Relaxed structures from a DFT study of interstitial O near the interface of HfO2/SiO2 on Si(001)

They can include metastable forms and reference structures, such as a clean host or a free molecule. Learned potentials proposed many of the starting structures, and made any amorphous part.

A periodic cell (H4Hf33O131Si122), relaxed in r2SCAN:
290
Lattice="10.8885 0 0 0 10.8885 0 1.0762 -0.3654 37.9438" pbc="T T T"
O 2.865 2.744 0.126
O 8.33 8.125 0.178
Si 9.474 9.281 0.239
Si 4.046 3.869 0.264
Si 1.604 1.746 0.402
Si 2.018 7.061 0.355
Si 4.118 9.399 0.389
Si 7.525 1.81 0.546
Si 7.213 6.983 0.476
Si 9.198 3.592 0.579
Si 0.258 8.164 1.516
Si 2.843 0.064 1.588
Si 5.69 2.797 1.628
Si 8.502 0.035 1.691
Si 3.046 5.479 1.699
Si 5.647 8.211 1.72
Si 0.115 2.782 1.835
Si 8.325 5.397 1.772
Si 4.288 1.394 2.948
Si 1.577 4.176 3.047
Si 9.803 6.809 2.969
Si 1.546 9.545 2.974
Si 7.05 9.59 3.02
Si 6.943 4.118 3.135
Si 4.359 6.82 3.107
Si 9.799 1.31 3.173
Si 2.945 2.755 4.349
Si 8.422 8.182 4.337
Si 5.647 0.047 4.356
Si 8.364 2.722 4.419
Si 0.231 5.509 4.416
Si 2.928 8.206 4.365
Si 0.275 -0.036 4.47
Si 5.663 5.483 4.511
Si 9.75 4.11 5.749
Si 4.305 9.564 5.734
Si 1.625 1.39 5.762
Si 6.995 1.379 5.761
Si 4.266 4.097 5.776
Si 1.582 6.863 5.762
Si 7.08 6.854 5.774
Si 9.75 9.512 5.767
Si 2.973 0.038 7.133
Si 8.379 0.011 7.087
Si 0.231 2.747 7.105
Si 5.649 2.747 7.118
Si 2.927 5.489 7.112
Si 8.412 5.47 7.139
Si 0.218 8.178 7.143
Si 5.687 8.212 7.104
Si 9.734 1.377 8.444
Si 4.329 1.395 8.508
Si 1.578 4.13 8.469
Si 7.012 4.107 8.47
Si 4.318 6.835 8.453
Si 9.759 6.825 8.521
Si 1.589 9.552 8.469
Si 7.048 9.561 8.484
Si 11.088 0.011 9.804
Si 8.361 2.724 9.816
Si 2.967 2.801 9.827
Si 5.66 5.475 9.832
Si 2.974 8.203 9.819
Si 5.709 0.033 9.852
Si 11.119 5.46 9.87
Si 8.387 8.194 9.872
Si 1.586 1.396 11.08
Si 4.331 4.134 11.243
Si 9.701 4.093 11.166
Si 1.628 6.833 11.185
Si 6.992 6.837 11.21
Si 4.355 9.554 11.182
Si 9.753 9.558 11.237
Si 7.036 1.385 11.255
Si 3.013 0.118 12.432
Si 11.075 2.68 12.436
Si 8.38 0.006 12.648
Si 5.663 2.733 12.633
Si 2.988 5.535 12.603
Si 8.339 5.468 12.558
Si 5.662 8.195 12.627
Si 11.17 8.203 12.563
Si 1.531 4.083 13.708
Si 9.779 6.812 13.822
Si 1.728 9.621 13.775
Si 9.807 1.345 13.929
Si 4.347 1.304 13.957
Si 7.017 4.103 13.997
Si 7.03 9.531 14.047
Si 4.262 6.92 14.075
Si 2.65 2.514 15.081
Si 10.905 5.237 15.107
Si 0.568 0.19 15.164
Si 8.728 2.978 15.187
Si 5.869 5.723 15.303
Si 3.269 8.738 15.311
O 1.569 1.408 15.61
O 9.836 4.108 15.677
O 7.179 6.63 15.699
Si 5.311 9.965 15.77
Si 7.512 8.184 16.052
H 0.819 5.845 16.187
O 3.036 3.361 16.412
O 8.178 2.205 16.519
O 11.168 10.269 16.563
H 5.152 0.233 16.686
O 5.124 5.401 16.721
O 2.369 8.566 16.713
O 6.189 8.869 16.739
O 8.74 8.14 17.12
Si 1.213 9.36 17.553
O 6.461 3.541 17.911
Si 7.855 2.723 18.019
Si 2.57 3.408 17.963
O 9.993 5.945 18.013
O 1.05 4.016 18.09
Si 5.307 4.652 18.133
Si 9.699 7.52 18.273
O 11.111 8.306 18.274
O 9.212 3.492 18.51
O 2.653 1.917 18.56
O 3.814 4.227 18.643
Si 10.479 4.526 18.662
O 1.938 10.271 18.681
O 7.463 1.501 18.975
O 5.944 5.578 19.302
Si 2.051 0.772 19.513
O 8.951 7.702 19.724
O 11.441 1.296 19.889
O 6.678 10.075 20.005
O 10.702 4.771 20.235
Si 7.533 0.554 20.269
O 9.127 0.263 20.468
Si 6.378 5.192 20.818
O 2.922 0.591 20.859
Si 10.392 1.045 21.067
O 7.822 4.537 21.094
Si 9.171 7.992 21.301
Hf 5.991 8.797 21.314
O 5.27 4.161 21.442
O 6.376 6.661 21.529
O 10.333 8.97 21.634
O 7.063 1.23 21.652
O 3.234 5.761 21.67
Hf 9.704 4.47 21.846
O 10.028 2.426 21.913
O 4.142 8.229 21.897
O 7.827 8.571 22.116
O 2.834 3.146 22.162
Si 3.872 4.367 22.194
O 9.318 6.585 22.152
O 1.538 7.71 22.15
O 11.066 0.295 22.339
Si 2.998 7.189 22.378
O 5.387 10.273 22.578
Hf 3.131 1.04 22.775
Hf 0.69 9.244 23.141
O 11.279 4.817 23.158
O 2.583 9.963 23.288
Hf 7.554 6.632 23.369
Hf 6.566 0.848 23.535
O 4.884 1.951 23.582
O 1.589 1.819 23.748
O 6.449 4.995 23.833
O 3.824 4.595 23.854
Hf 10.429 1.544 23.966
O 8.4 1.974 24.016
O 8.843 4.855 23.976
O 3.324 7.205 24.053
O 5.856 7.605 24.069
Hf 4.427 9.194 24.132
Hf 1.832 3.832 24.185
Hf 10.411 6.038 24.739
O 11.45 7.832 24.668
O 10.628 10.604 24.738
O 8.712 7.454 24.81
O 6.208 10.144 24.895
Hf 7.487 3.598 25.024
Hf 5.017 5.912 24.998
O 3.704 0.331 25.07
O 10.988 3.07 25.267
O 6.563 1.668 25.546
O 1.361 5.482 25.475
Hf 4.522 2.193 25.72
O 2.703 3.015 25.911
O 5.569 4.004 25.947
Hf 2.139 7.317 26.017
O 3.699 8.77 26.035
O 6.686 6.265 26.332
O 3.739 6.019 26.518
O 8.59 9.771 26.529
O 9.779 5.996 26.618
Hf 6.807 -0.245 26.758
Hf 8.282 7.585 26.799
Hf 10.508 10.42 26.795
O 1.443 0.774 26.857
O 7.981 3.753 26.915
O 1.265 9.119 26.875
Hf 3.008 10.472 26.91
O 9.911 1.452 27.038
Hf 0.927 2.714 27.166
O 4.675 0.895 27.36
O 6.479 8.816 27.56
Hf 6.495 4.913 27.902
O 9.957 7.945 28.03
O 1.93 6.904 28.078
O 7.251 1.131 28.193
O 10.376 3.91 28.208
O 2.225 3.793 28.328
Hf 8.863 2.492 28.382
O 4.888 3.675 28.475
Hf 3.366 5.472 28.503
O 8.01 6.168 28.558
Hf 9.944 5.852 28.755
O 5.21 6.392 28.853
O 2.759 9.717 28.871
O 10.606 10.334 28.878
Hf 0.821 8.511 28.98
Hf 5.582 1.878 29.206
O 0.913 1.866 29.353
O 7.286 3.466 29.409
Hf 5.751 8.331 29.392
O 5.394 10.485 29.664
O 3.714 1.505 29.902
O 11.057 6.935 30.118
Hf 2.344 2.97 30.205
O 9.265 1.878 30.278
O 2.889 5.114 30.389
O 7.369 8.208 30.368
Hf 3.589 10.362 30.524
Hf 10.887 0.489 30.588
O 9.526 4.664 30.741
O 4.39 8.471 30.892
O 0.911 9.361 30.887
O 5.84 2.497 31.239
Hf 7.916 3.243 31.397
O 1.931 0.857 31.609
O 1.043 3.685 31.659
Si 7.699 8.405 31.937
Si 10.565 4.503 31.959
O 3.491 3.38 32.073
O 7.059 4.928 32.073
Hf 11.153 7.865 32.136
O 9.16 7.843 32.201
O 9.869 0.091 32.28
O 2.383 7.21 32.26
O 7.449 9.952 32.313
Si 4.82 2.595 32.512
Hf 2.501 5.183 32.463
O 7.796 1.707 32.633
O 11.223 5.813 32.625
O 3.196 9.836 32.701
O 6.489 7.59 32.754
Si 8.396 0.246 32.922
O 4.247 1.114 32.888
O 4.712 5.942 32.947
Si 2.733 0.473 32.996
Hf 4.044 7.952 32.956
O 9.745 3.592 33.063
Si 6.363 5.937 33.09
O 5.435 3.313 33.842
O 11.19 8.721 33.923
O 1.913 0.777 34.318
O 2.423 5.201 34.426
O 8.249 0.065 34.546
O 7.177 5.837 34.502
Si 9.969 3.441 34.723
O 3.402 7.622 34.815
O 11.496 2.885 35.062
O 9.248 7.471 35.233
O 3.476 2.545 35.322
O 8.774 2.514 35.255
O 9.628 4.917 35.276
Si 1.945 1.962 35.436
Si 5.104 2.8 35.369
Si 2.429 6.458 35.439
Si 10.746 8.143 35.353
O 6.186 1.571 35.524
Si 8.476 6.064 35.463
Si 7.799 1.244 35.555
O 11.811 6.986 35.733
O 5.436 3.817 36.602
O 10.8 9.237 36.586
O 1.857 1.278 36.904
O 2.864 5.893 36.902
O 7.859 6.003 36.966
O 8.152 0.783 37.054
H 5.843 9.604 37.122
H 10.766 3.653 37.197
O 4.114 7.896 37.858

A periodic cell (H4Hf33O131Si122, charge -1, net moment 1 μB), relaxed in HSE06:
290
Lattice="10.8885 0 0 0 10.8885 0 1.0762 -0.3654 37.9438" pbc="T T T"
O 2.864 2.728 0.143
O 8.329 8.116 0.197
Si 4.04 3.853 0.291
Si 9.471 9.27 0.265
Si 1.607 1.732 0.429
Si 2.016 7.062 0.377
Si 4.113 9.395 0.422
Si 7.21 6.981 0.502
Si 7.516 1.802 0.582
Si 9.184 3.577 0.619
Si 0.254 8.156 1.54
Si 2.84 0.057 1.619
Si 8.495 0.022 1.713
Si 5.681 2.788 1.657
Si 3.038 5.47 1.714
Si 5.643 8.204 1.743
Si 8.317 5.392 1.796
Si 0.112 2.77 1.854
Si 4.281 1.387 2.976
Si 9.797 6.802 2.988
Si 1.539 9.538 2.997
Si 7.045 9.581 3.043
Si 1.57 4.168 3.065
Si 4.353 6.808 3.124
Si 9.795 1.299 3.19
Si 6.935 4.113 3.155
Si 5.642 0.039 4.374
Si 8.36 2.715 4.429
Si 2.938 2.75 4.368
Si 0.225 5.501 4.431
Si 2.924 8.197 4.378
Si 8.418 8.173 4.355
Si 0.269 -0.044 4.489
Si 5.656 5.475 4.53
Si 4.299 9.555 5.748
Si 1.619 1.384 5.777
Si 6.99 1.375 5.772
Si 4.259 4.091 5.793
Si 9.743 4.103 5.761
Si 7.076 6.846 5.789
Si 1.577 6.857 5.773
Si 9.744 9.505 5.782
Si 2.968 0.032 7.144
Si 8.373 0.006 7.094
Si 0.224 2.741 7.114
Si 5.645 2.741 7.128
Si 2.92 5.485 7.12
Si 5.683 8.205 7.112
Si 8.406 5.461 7.15
Si 0.215 8.173 7.152
Si 9.726 1.371 8.45
Si 4.325 1.39 8.517
Si 1.572 4.125 8.474
Si 7.006 4.099 8.481
Si 4.314 6.831 8.457
Si 9.756 6.82 8.526
Si 1.585 9.547 8.478
Si 7.042 9.558 8.488
Si 11.077 0.007 9.803
Si 8.352 2.711 9.822
Si 2.961 2.798 9.824
Si 5.65 5.468 9.833
Si 2.98 8.204 9.821
Si 5.706 0.027 9.855
Si 11.117 5.458 9.867
Si 8.381 8.193 9.868
Si 1.581 1.388 11.071
Si 4.331 4.121 11.246
Si 9.689 4.094 11.154
Si 1.63 6.837 11.176
Si 6.98 6.839 11.199
Si 4.349 9.561 11.193
Si 9.747 9.554 11.236
Si 7.023 1.377 11.267
Si 3.018 0.144 12.424
Si 11.073 2.688 12.407
Si 8.342 5.477 12.521
Si 11.167 8.19 12.534
Si 5.623 2.701 12.635
Si 2.983 5.53 12.587
Si 5.67 8.201 12.623
Si 8.368 -0.012 12.65
Si 1.528 4.077 13.699
Si 1.724 9.623 13.732
Si 9.735 6.854 13.808
Si 9.803 1.351 13.898
Si 7.006 4.105 13.935
Si 4.375 1.234 14.006
Si 4.264 6.925 14.058
Si 7.033 9.513 14.076
Si 2.666 2.509 15.005
Si 10.888 5.247 15.022
Si 0.577 0.202 15.116
Si 8.716 3 15.133
Si 5.886 5.718 15.268
Si 3.289 8.773 15.265
O 1.573 1.414 15.557
O 9.812 4.13 15.624
O 7.189 6.612 15.698
Si 5.333 9.993 15.707
Si 7.489 8.178 16.037
H 0.771 5.858 16.127
O 3.029 3.351 16.365
O 8.153 2.247 16.477
O 11.177 10.291 16.528
H 5.224 0.233 16.664
O 5.164 5.343 16.689
O 2.388 8.598 16.676
O 6.157 8.844 16.715
O 8.717 8.14 17.123
Si 1.221 9.375 17.499
Si 2.564 3.412 17.9
Si 7.867 2.721 17.986
O 6.449 3.496 17.986
O 10.004 5.964 18.018
O 1.052 4.033 18.063
Si 5.305 4.627 18.11
Si 9.708 7.54 18.242
O 11.117 8.324 18.228
O 2.623 1.931 18.528
O 9.212 3.51 18.476
O 3.804 4.221 18.604
Si 10.483 4.534 18.623
O 1.927 10.275 18.657
O 7.555 1.469 18.94
O 5.922 5.567 19.29
Si 2.032 0.781 19.465
O 8.998 7.729 19.721
O 11.421 1.286 19.869
O 6.686 10.084 19.998
O 10.691 4.745 20.21
Si 7.544 0.559 20.253
O 9.121 0.247 20.533
O 2.905 0.621 20.818
Si 6.36 5.188 20.798
Si 10.401 1.042 21.065
O 7.804 4.551 21.11
Si 9.176 7.989 21.297
Hf 5.992 8.786 21.272
O 5.253 4.169 21.443
O 6.351 6.653 21.517
O 7.038 1.253 21.617
O 3.225 5.782 21.68
O 10.305 8.974 21.711
Hf 9.701 4.474 21.816
O 10.036 2.422 21.915
O 4.151 8.242 21.916
O 9.32 6.578 22.143
O 7.812 8.54 22.091
O 2.815 3.175 22.16
Si 3.86 4.387 22.191
O 1.548 7.741 22.155
O 11.108 0.311 22.332
Si 3.001 7.209 22.385
O 5.436 10.243 22.569
Hf 3.094 1.063 22.722
O 11.256 4.813 23.16
Hf 0.705 9.265 23.156
Hf 7.542 6.621 23.344
O 2.61 9.992 23.28
Hf 6.559 0.856 23.498
O 4.849 1.917 23.556
O 1.587 1.845 23.745
O 6.441 4.994 23.846
Hf 10.433 1.566 23.95
O 3.82 4.603 23.851
O 8.396 1.979 24.01
O 8.83 4.861 23.976
O 3.322 7.218 24.058
O 5.855 7.593 24.083
Hf 4.442 9.202 24.125
Hf 1.826 3.85 24.188
Hf 10.398 6.052 24.722
O 11.447 7.849 24.675
O 10.638 10.633 24.739
O 8.697 7.443 24.798
O 6.21 10.161 24.89
Hf 7.481 3.604 25.027
Hf 5.016 5.911 25.009
O 3.704 0.326 25.109
O 10.989 3.069 25.272
O 6.545 1.683 25.511
O 1.348 5.499 25.461
Hf 4.507 2.182 25.696
O 2.696 3.025 25.908
O 5.562 4.005 25.959
Hf 2.138 7.325 26.019
O 3.691 8.775 26.032
O 6.677 6.272 26.348
O 3.727 6.025 26.523
O 8.602 9.775 26.523
O 9.773 6.01 26.61
Hf 6.822 -0.233 26.743
Hf 8.285 7.583 26.79
Hf 10.52 10.438 26.795
O 1.451 0.78 26.876
O 7.967 3.756 26.924
O 1.269 9.13 26.886
Hf 3.014 10.473 26.925
O 9.92 1.462 27.056
Hf 0.928 2.718 27.169
O 4.677 0.926 27.365
O 6.49 8.845 27.567
Hf 6.495 4.922 27.91
O 9.96 7.941 28.031
O 1.925 6.909 28.078
O 7.246 1.15 28.178
O 10.372 3.92 28.208
O 2.223 3.797 28.335
Hf 8.86 2.504 28.388
O 4.889 3.706 28.508
Hf 3.367 5.478 28.508
O 8.014 6.175 28.557
Hf 9.947 5.865 28.747
O 5.202 6.417 28.855
O 2.765 9.716 28.893
O 10.61 10.336 28.876
Hf 11.707 8.516 28.985
Hf 5.579 1.888 29.205
O 0.91 1.876 29.374
O 7.285 3.467 29.42
Hf 5.756 8.352 29.397
O 5.392 10.501 29.663
O 3.715 1.516 29.91
O 11.052 6.94 30.118
Hf 2.345 2.981 30.213
O 9.253 1.871 30.275
O 2.878 5.116 30.391
O 7.367 8.229 30.381
Hf 3.597 10.378 30.539
Hf 10.88 0.49 30.591
O 9.534 4.644 30.769
O 4.411 8.497 30.91
O 0.888 9.362 30.891
O 5.844 2.493 31.253
Hf 7.916 3.243 31.407
O 1.931 0.848 31.616
O 1.057 3.687 31.679
Si 7.708 8.414 31.947
Si 10.576 4.495 31.983
O 3.505 3.394 32.07
O 7.066 4.925 32.098
Hf 11.155 7.865 32.147
O 9.166 7.849 32.197
O 9.872 0.103 32.287
O 2.395 7.216 32.265
O 7.463 9.956 32.335
Si 4.82 2.597 32.52
Hf 2.51 5.191 32.472
O 7.809 1.71 32.64
O 11.237 5.814 32.622
O 3.2 9.842 32.71
O 6.506 7.593 32.764
Si 8.406 0.253 32.939
O 4.236 1.118 32.881
Si 2.728 0.475 33.005
O 4.731 5.959 32.96
Hf 4.053 7.958 32.969
O 9.774 3.593 33.098
Si 6.379 5.945 33.108
O 5.424 3.301 33.858
O 11.178 8.715 33.935
O 1.912 0.782 34.325
O 2.439 5.221 34.43
O 7.188 5.846 34.518
O 8.259 0.073 34.56
Si 9.985 3.438 34.758
O 3.415 7.634 34.822
O 11.509 2.882 35.098
O 9.26 7.46 35.249
O 3.482 2.525 35.337
O 8.792 2.505 35.27
O 9.626 4.909 35.305
Si 5.107 2.787 35.389
Si 10.75 8.141 35.372
O 6.199 1.568 35.526
Si 1.953 1.948 35.464
Si 8.481 6.062 35.492
Si 2.445 6.471 35.451
Si 7.811 1.244 35.577
O 11.826 6.993 35.731
O 5.434 3.794 36.625
O 10.802 9.223 36.608
O 1.872 1.254 36.92
O 2.872 5.91 36.911
O 7.857 6.008 36.984
O 8.151 0.793 37.075
H 10.73 3.623 37.225
H 5.834 9.6 37.152
O 4.107 7.899 37.886

A periodic cell (H4Hf33O131Si122, charge -2), relaxed in HSE06:
290
Lattice="10.8885 0 0 0 10.8885 0 1.0762 -0.3654 37.9438" pbc="T T T"
O 2.871 2.725 0.126
O 8.337 8.11 0.181
Si 4.046 3.851 0.295
Si 9.477 9.267 0.27
Si 1.616 1.729 0.434
Si 2.022 7.059 0.384
Si 4.118 9.389 0.427
Si 7.217 6.979 0.507
Si 7.521 1.798 0.59
Si 9.189 3.572 0.623
Si 0.261 8.154 1.546
Si 2.847 0.053 1.624
Si 8.501 0.018 1.719
Si 5.686 2.786 1.662
Si 3.044 5.467 1.719
Si 5.65 8.201 1.749
Si 8.326 5.391 1.8
Si 0.121 2.768 1.857
Si 4.287 1.385 2.982
Si 9.806 6.799 2.995
Si 1.547 9.536 3.004
Si 1.578 4.165 3.073
Si 4.362 6.804 3.13
Si 7.052 9.577 3.051
Si 9.804 1.296 3.194
Si 6.943 4.111 3.16
Si 5.65 0.038 4.382
Si 2.947 2.748 4.377
Si 8.369 2.713 4.434
Si 0.234 5.499 4.44
Si 2.933 8.194 4.385
Si 8.428 8.171 4.361
Si 5.666 5.473 4.537
Si 0.277 10.843 4.496
Si 1.629 1.38 5.786
Si 7.001 1.374 5.779
Si 4.27 4.089 5.802
Si 9.752 4.099 5.771
Si 7.088 6.843 5.796
Si 1.587 6.855 5.782
Si 9.753 9.502 5.791
Si 4.308 9.552 5.756
Si 8.382 0.005 7.104
Si 0.234 2.737 7.124
Si 5.656 2.739 7.138
Si 2.933 5.484 7.131
Si 5.697 8.205 7.119
Si 2.977 0.027 7.154
Si 8.416 5.459 7.162
Si 0.224 8.17 7.162
Si 4.336 1.386 8.524
Si 9.734 1.368 8.462
Si 1.581 4.124 8.482
Si 7.016 4.097 8.496
Si 4.331 6.834 8.464
Si 9.765 6.821 8.539
Si 1.593 9.543 8.491
Si 7.051 9.558 8.499
Si 11.077 -0.006 9.817
Si 8.364 2.71 9.838
Si 2.971 2.795 9.829
Si 5.669 5.477 9.846
Si 2.996 8.202 9.827
Si 5.716 0.026 9.869
Si 11.129 5.455 9.876
Si 8.389 8.197 9.882
Si 1.593 1.375 11.071
Si 4.348 4.117 11.246
Si 9.691 4.103 11.168
Si 1.645 6.841 11.177
Si 7.009 6.834 11.223
Si 4.36 9.557 11.209
Si 7.039 1.368 11.284
Si 9.766 9.531 11.266
Si 3.026 0.146 12.435
Si 11.083 2.686 12.395
Si 5.635 2.707 12.636
Si 2.985 5.516 12.583
Si 8.425 5.536 12.555
Si 11.152 8.123 12.556
Si 5.684 8.199 12.641
Si 8.368 -0.036 12.678
Si 1.498 4.094 13.704
Si 1.705 9.609 13.704
Si 9.801 1.364 13.894
Si 7.026 4.142 13.899
Si 9.627 7.02 13.941
Si 4.373 1.258 14.009
Si 4.256 6.923 14.058
Si 7.001 9.524 14.131
Si 2.652 2.529 14.966
Si 10.852 5.314 14.956
Si 0.58 0.206 15.093
Si 8.719 3.039 15.11
Si 3.271 8.782 15.247
Si 5.885 5.715 15.262
O 1.588 1.408 15.539
O 9.81 4.164 15.61
Si 5.298 10.002 15.719
O 7.148 6.614 15.774
Si 7.456 8.193 16.044
H 0.773 5.861 16.078
O 3.018 3.36 16.346
O 8.138 2.289 16.46
O 11.173 10.308 16.52
H 5.168 0.239 16.679
O 5.159 5.271 16.67
O 2.369 8.588 16.666
O 6.116 8.85 16.741
O 8.665 8.174 17.169
Si 1.206 9.373 17.473
Si 2.553 3.416 17.87
Si 7.871 2.722 17.975
O 9.984 5.979 18.016
O 6.439 3.467 18.06
O 1.046 4.041 18.061
Si 5.292 4.603 18.104
Si 9.689 7.556 18.231
O 11.099 8.336 18.224
O 2.603 1.931 18.5
O 9.208 3.517 18.482
O 3.79 4.207 18.608
Si 10.476 4.548 18.595
O 1.914 10.263 18.65
O 7.61 1.444 18.92
O 5.899 5.568 19.283
Si 2.017 0.778 19.426
O 9.011 7.727 19.741
O 11.408 1.283 19.851
O 6.698 10.083 19.998
Si 7.554 0.559 20.242
O 10.684 4.757 20.194
O 9.119 0.235 20.579
O 2.895 0.631 20.787
Si 6.348 5.182 20.781
Si 10.41 1.041 21.06
O 7.797 4.56 21.116
Hf 5.995 8.771 21.245
Si 9.177 7.986 21.309
O 5.246 4.163 21.44
O 6.335 6.642 21.516
O 7.021 1.268 21.595
O 3.22 5.788 21.677
Hf 9.703 4.477 21.79
O 10.282 8.984 21.762
O 10.045 2.422 21.915
O 4.154 8.245 21.927
O 2.798 3.184 22.146
O 7.799 8.519 22.093
Si 3.851 4.389 22.178
O 9.329 6.575 22.162
O 1.549 7.753 22.154
O 11.15 0.323 22.321
Si 2.999 7.213 22.384
O 5.461 10.222 22.557
Hf 3.067 1.073 22.679
O 11.248 4.811 23.156
Hf 0.714 9.276 23.162
Hf 7.532 6.606 23.333
O 2.625 10.005 23.275
Hf 6.552 0.855 23.47
O 4.826 1.893 23.537
O 1.59 1.855 23.752
O 3.815 4.597 23.843
O 6.431 4.98 23.848
Hf 10.434 1.574 23.939
O 8.395 1.972 24.003
O 8.822 4.857 23.982
O 3.315 7.214 24.057
O 5.85 7.578 24.09
Hf 4.449 9.201 24.115
Hf 1.822 3.857 24.184
Hf 10.39 6.058 24.706
O 11.444 7.856 24.677
O 10.642 10.643 24.734
O 8.685 7.439 24.792
O 6.211 10.159 24.881
Hf 7.479 3.598 25.023
Hf 5.01 5.903 25.009
O 3.708 0.313 25.134
O 10.984 3.067 25.272
O 6.533 1.682 25.492
O 1.338 5.502 25.454
Hf 4.496 2.172 25.681
O 2.692 3.03 25.908
O 5.557 3.999 25.966
Hf 2.134 7.325 26.016
O 3.69 8.768 26.03
O 6.671 6.27 26.351
O 3.719 6.018 26.521
O 8.605 9.775 26.515
O 9.77 6.014 26.602
Hf 6.827 -0.23 26.727
Hf 8.282 7.579 26.78
Hf 10.524 10.439 26.79
O 1.454 0.778 26.881
O 7.964 3.752 26.922
O 1.27 9.13 26.889
Hf 3.019 10.467 26.93
O 9.922 1.461 27.058
Hf 0.929 2.716 27.164
O 4.677 0.938 27.37
O 6.487 8.854 27.563
Hf 6.492 4.919 27.907
O 9.957 7.94 28.028
O 1.921 6.907 28.078
O 7.245 1.152 28.168
O 10.371 3.92 28.203
O 2.22 3.798 28.334
Hf 8.86 2.504 28.386
O 4.885 3.715 28.52
Hf 3.366 5.478 28.509
O 8.013 6.171 28.554
Hf 9.947 5.866 28.739
O 5.2 6.424 28.852
O 2.766 9.71 28.902
O 10.61 10.335 28.873
Hf 11.703 8.515 28.985
Hf 5.577 1.888 29.198
O 0.908 1.876 29.376
O 7.284 3.464 29.418
Hf 5.756 8.356 29.392
O 5.395 10.506 29.665
O 3.713 1.516 29.909
O 11.049 6.936 30.114
Hf 2.345 2.981 30.212
O 9.251 1.867 30.272
O 2.875 5.116 30.391
O 7.366 8.229 30.378
Hf 3.601 10.38 30.544
Hf 10.879 0.488 30.589
O 9.534 4.639 30.768
O 4.418 8.5 30.912
O 0.878 9.359 30.892
O 5.843 2.493 31.251
Hf 7.914 3.241 31.406
O 1.929 0.842 31.616
O 1.056 3.683 31.679
Si 7.707 8.411 31.944
Si 10.575 4.49 31.983
O 3.505 3.392 32.069
O 7.066 4.924 32.096
O 9.165 7.845 32.191
Hf 11.154 7.862 32.15
O 9.872 0.104 32.287
O 2.396 7.214 32.263
O 7.465 9.953 32.334
Si 4.82 2.594 32.52
Hf 2.508 5.187 32.475
O 7.807 1.707 32.635
O 11.237 5.81 32.619
O 3.197 9.838 32.71
O 6.508 7.59 32.763
Si 8.406 0.252 32.941
O 4.235 1.113 32.871
Si 2.726 0.471 33.006
O 4.733 5.957 32.959
Hf 4.053 7.954 32.971
O 9.773 3.589 33.097
Si 6.381 5.942 33.11
O 5.426 3.296 33.856
O 11.175 8.714 33.933
O 1.912 0.779 34.325
O 2.443 5.221 34.429
O 7.19 5.844 34.517
O 8.258 0.072 34.559
Si 9.987 3.435 34.76
O 3.415 7.632 34.819
O 11.512 2.878 35.092
O 9.26 7.458 35.242
O 3.483 2.523 35.326
O 8.79 2.502 35.263
O 9.627 4.908 35.3
Si 5.108 2.784 35.393
Si 10.75 8.14 35.375
O 6.2 1.563 35.521
Si 1.955 1.944 35.468
Si 8.482 6.061 35.497
Si 2.447 6.469 35.456
Si 7.812 1.241 35.583
O 11.825 6.988 35.719
O 5.439 3.794 36.621
O 10.808 9.22 36.606
O 1.878 1.25 36.919
O 2.873 5.91 36.911
O 7.86 6.007 36.985
O 8.157 0.792 37.076
H 10.726 3.611 37.222
H 5.836 9.593 37.153
O 4.114 7.892 37.88
